DFT results

r2SCAN predicts that Na2CuP2O7 [C2/c] has a root-mean-square displacement of Na along one axis at 0 K of 0.065 Å, a root-mean-square displacement of Cu along one axis at 0 K of 0.045 Å, a root-mean-square displacement of P along one axis at 0 K of 0.043 Å and a root-mean-square displacement of O along one axis at 0 K of 0.061 Å.
r²SCAN+U gives TbVO3 [Pnma] a root-mean-square displacement of Tb along one axis at 0 K of 0.031 Å, a root-mean-square displacement of V along one axis at 0 K of 0.036 Å and a root-mean-square displacement of O along one axis at 0 K of 0.053 Å.
r2SCAN gives CaGeO3 perovskite [Pnma] a root-mean-square displacement of Ca along one axis at 0 K of 0.046 Å, a root-mean-square displacement of Ge along one axis at 0 K of 0.032 Å and a root-mean-square displacement of O along one axis at 0 K of 0.054 Å.
r2SCAN gives PbBAsO5 [P31] a root-mean-square displacement of Pb along one axis at 0 K of 0.037 Å, a root-mean-square displacement of B along one axis at 0 K of 0.052 Å, a root-mean-square displacement of As along one axis at 0 K of 0.036 Å and a root-mean-square displacement of O along one axis at 0 K of 0.063 Å.
r²SCAN+rVV10 predicts that PdSe<sub>2</sub>O<sub>5</sub> [C2/c, #15] has a root-mean-square displacement of Pd along one axis at 0 K of 0.038 Å, a root-mean-square displacement of Se along one axis at 0 K of 0.040 Å and a root-mean-square displacement of O along one axis at 0 K of 0.061 Å.
r2SCAN gives α-Ga<sub>4</sub>GeO<sub>8</sub> [C2/m, #12] a root-mean-square displacement of Ga along one axis at 0 K of 0.035 Å, a root-mean-square displacement of Ge along one axis at 0 K of 0.033 Å and a root-mean-square displacement of O along one axis at 0 K of 0.052 Å.
r²SCAN+rVV10 predicts that γ-indium monoselenide [R3m, #160] has a root-mean-square displacement of In along one axis at 0 K of 0.044 Å and a root-mean-square displacement of Se along one axis at 0 K of 0.047 Å.
r2SCAN gives Ca2Sc2Si2O [I4/mmm] a root-mean-square displacement of Ca along one axis at 0 K of 0.053 Å, a root-mean-square displacement of Sc along one axis at 0 K of 0.045 Å, a root-mean-square displacement of Si along one axis at 0 K of 0.052 Å and a root-mean-square displacement of O along one axis at 0 K of 0.057 Å.
r2SCAN gives BaMgP2O7 [P21/c] a root-mean-square displacement of Ba along one axis at 0 K of 0.038 Å, a root-mean-square displacement of Mg along one axis at 0 K of 0.052 Å, a root-mean-square displacement of P along one axis at 0 K of 0.041 Å and a root-mean-square displacement of O along one axis at 0 K of 0.061 Å.
r²SCAN+rVV10 gives KAlSiS4 [I-4] a root-mean-square displacement of K along one axis at 0 K of 0.067 Å, a root-mean-square displacement of Al along one axis at 0 K of 0.054 Å, a root-mean-square displacement of Si along one axis at 0 K of 0.052 Å and a root-mean-square displacement of S along one axis at 0 K of 0.061 Å.
r2SCAN predicts that Co<sub>2</sub>Al<sub>9</sub> [P2<sub>1</sub>/c, #14] has a root-mean-square displacement of Co along one axis at 0 K of 0.037 Å and a root-mean-square displacement of Al along one axis at 0 K of 0.053 Å.
r2SCAN predicts that Zr<sub>4</sub>SiN<sub>2</sub> [Cmcm, #63] has a root-mean-square displacement of Zr along one axis at 0 K of 0.034 Å, a root-mean-square displacement of Si along one axis at 0 K of 0.047 Å and a root-mean-square displacement of N along one axis at 0 K of 0.054 Å.
r²SCAN+rVV10 gives BiAuO<sub>3</sub> [Pnma, #62] a root-mean-square displacement of Bi along one axis at 0 K of 0.032 Å, a root-mean-square displacement of Au along one axis at 0 K of 0.030 Å and a root-mean-square displacement of O along one axis at 0 K of 0.056 Å.
r2SCAN predicts that weberite-type Na<sub>2</sub>Te<sub>2</sub>O<sub>7</sub> has a root-mean-square displacement of Na along one axis at 0 K of 0.070 Å, a root-mean-square displacement of Te along one axis at 0 K of 0.028 Å and a root-mean-square displacement of O along one axis at 0 K of 0.058 Å.
r2SCAN predicts that Sc<sub>3</sub>Ti<sub>5</sub>N<sub>8</sub> [R-3m, #166] has a root-mean-square displacement of Sc along one axis at 0 K of 0.037 Å, a root-mean-square displacement of Ti along one axis at 0 K of 0.039 Å and a root-mean-square displacement of N along one axis at 0 K of 0.049 Å.
r²SCAN+rVV10 predicts that Cu<sub>3</sub>TaTe<sub>2</sub>Se<sub>2</sub> [Cmm2, #35] has a root-mean-square displacement of Cu along one axis at 0 K of 0.049 Å, a root-mean-square displacement of Ta along one axis at 0 K of 0.030 Å, a root-mean-square displacement of Te along one axis at 0 K of 0.038 Å and a root-mean-square displacement of Se along one axis at 0 K of 0.042 Å.
r2SCAN gives Ca2AlGeP [P21/m] a root-mean-square displacement of Ca along one axis at 0 K of 0.056 Å, a root-mean-square displacement of Al along one axis at 0 K of 0.054 Å, a root-mean-square displacement of Ge along one axis at 0 K of 0.044 Å and a root-mean-square displacement of P along one axis at 0 K of 0.056 Å.
r²SCAN+rVV10 predicts that Li<sub>3</sub>(TeO<sub>3</sub>)(OH) [P2<sub>1</sub>/m, #11] has a root-mean-square displacement of Li along one axis at 0 K of 0.082 Å, a root-mean-square displacement of H along one axis at 0 K of 0.152 Å, a root-mean-square displacement of Te along one axis at 0 K of 0.037 Å and a root-mean-square displacement of O along one axis at 0 K of 0.064 Å.
r2SCAN predicts that copper molybdate-III [P-1, #2] has a root-mean-square displacement of Cu along one axis at 0 K of 0.042 Å, a root-mean-square displacement of Mo along one axis at 0 K of 0.033 Å and a root-mean-square displacement of O along one axis at 0 K of 0.056 Å.
r2SCAN predicts that Mg<sub>2</sub>OS [Pmmn, #59] has a root-mean-square displacement of Mg along one axis at 0 K of 0.055 Å, a root-mean-square displacement of O along one axis at 0 K of 0.052 Å and a root-mean-square displacement of S along one axis at 0 K of 0.050 Å.
r2SCAN gives Ba<sub>2</sub>AgF<sub>8</sub> [Immm, #71] a root-mean-square displacement of Ag along one axis at 0 K of 0.039 Å, a root-mean-square displacement of Ba along one axis at 0 K of 0.039 Å and a root-mean-square displacement of F along one axis at 0 K of 0.070 Å.
r²SCAN+rVV10 predicts that InGeTe<sub>3</sub> [P-31m, #162] has a root-mean-square displacement of In along one axis at 0 K of 0.046 Å, a root-mean-square displacement of Ge along one axis at 0 K of 0.044 Å and a root-mean-square displacement of Te along one axis at 0 K of 0.042 Å.
r2SCAN predicts that Y<sub>3</sub>ScO<sub>6</sub> [Cmc2<sub>1</sub>, #36] has a root-mean-square displacement of Y along one axis at 0 K of 0.035 Å, a root-mean-square displacement of Sc along one axis at 0 K of 0.040 Å and a root-mean-square displacement of O along one axis at 0 K of 0.056 Å.
r2SCAN predicts that scheelite-type ScVO4 [I41/a] has a root-mean-square displacement of Sc along one axis at 0 K of 0.043 Å, a root-mean-square displacement of V along one axis at 0 K of 0.038 Å and a root-mean-square displacement of O along one axis at 0 K of 0.057 Å.